Formula; Space group; Case; Functional; Remark; Result
wurtzite AlN; P63mc; Pd on Al's site, net spin 1 μB at charge +2 and 2 μB at charge +1; hybrid DFT (HSE06); -; "transition level above valence band (+2/+1) 0.20 eV; transition level below conduction band (+2/+1) 5.39 eV"
rhombohedral molybdenum(IV) sulfide; -; K at the Mo position; hybrid DFT (HSE06); a charge may not be stable; "transition level above valence band (-2/-3) 1.20 eV; transition level below conduction band (-2/-3) 0.10 eV"
rutile germanium oxide; -; Sc at the Ge position, global-minimum configuration found for each charge state; hybrid DFT (HSE06); not checked against measurements; "transition level above valence band (0/-1) 0.24 eV; pressure coefficient of the transition level's height above the valence band (0/-1) -5 meV/GPa; pressure coefficient of the transition level's depth below the conduction band (0/-1) 57 meV/GPa"
diamond-cubic germanium; Fd-3m, No. 227; complex formed by a substitutional S dopant and a substitutional Ga dopant, net magnetization 0 μB (q = +1), 1 μB (q = 0); DD-r²SCAN; depends on the cell's size; "transition level above valence band (+1/0) 0.48 eV; transition level below conduction band (+1/0) 0.22 eV"
4H-carborundum; P6_3mc, No. 186; complex formed by O in an interstitial position and a Si antisite on the C site, C k-site, spin moment 0 μB at q = +2, 1 μB at q = +1, not the ground-state structure at q = +2 but a metastable one; hybrid DFT (HSE06); one charge is never the lowest (negative U); "transition level above valence band (+2/+1) 1.48 eV; transition level below conduction band (+2/+1) 1.66 eV"
bixbyite yttrium(III) oxide; -; Si at the Y position, Y site, CN = 6 (O), d_avg = 2.28 Å, M = 0 μB (q = -1), 1 μB (q = -2), metastable at q = -2; HISS; "it has rearranged away from the named sites; the host itself traps this carrier about as well; this method missed its lab check"; "transition level above valence band (-1/-2) 6.32 eV; transition level below conduction band (-1/-2) 0.10 eV"
zinc-blende gallium(III) arsenide; F-43m, No. 216; Ta at the Ga position, net magnetization 1 μB (q = +1), 2 μB (q = 0); DD-r²SCAN; -; "transition level above valence band (+1/0) 0.51 eV; transition level below conduction band (+1/0) 0.84 eV"
wurtzite GaN; P63mc; Ca on Ga's site next to S on N's site, in its lowest form at each charge; hybrid DFT (HSE06); not checked against measurements; "transition level above valence band (+1/0) 0.32 eV; pressure coefficient of the transition level's height above the valence band (+1/0) -3 meV/GPa; pressure coefficient of the transition level's depth below the conduction band (+1/0) 41 meV/GPa"
zinc-blende ZnS; F-43m; interstitial B; r²SCAN with HSE06 band edges; "a lower state may be missing; an unsure finite-size correction; the host's gap may be too narrow"; "transition level above valence band (+3/+1) 1.28 eV; transition level below conduction band (+3/+1) 2.10 eV"
c-elemental silicon; -; complex formed by N in an interstitial position and a substitutional Bi dopant, global-minimum configuration found for each charge state; DD-r²SCAN; -; "transition level above valence band (+1/0) 0.34 eV; pressure coefficient of the transition level's height above the valence band (+1/0) 4 meV/GPa; pressure coefficient of the transition level's depth below the conduction band (+1/0) -21 meV/GPa"
indium aluminum phosphide InAl3P4; P-43m, No. 215; Au at the Al position, alloy with ordered site occupancies; G₀W₀@r²SCAN + r²SCAN relaxation energies; "spin-orbit coupling matters here, and is left out; less sure for a partly filled d or f shell; a charge may not be stable; the host's gap may be too narrow; not converged with the cell's size; not checked against measurements"; transition level above valence band (+2/+1) -0.01 eV
substitutional defect Si_Se in an unsupported 1T-ZrSe2 sheet one monolayer thick; -; -; r²SCAN+rVV10; "a shallow level, mostly set by the cell's size; depends on the cell's size; such values missed their lab check"; "transition level above valence band (+2/+1) 0.45 eV; transition level below conduction band (+2/+1) 0.39 eV; transition level relative to the vacuum level (+2/+1) -5.54 eV"